With r²SCAN shifted to the HSE06 gap, we obtain for GdNiBi (F-43m) an absorption coefficient at 589 nm from direct transitions of 53 per μm and an ideal solar cell efficiency for a 0.5 μm thick absorber with direct absorption only of 4.1 %.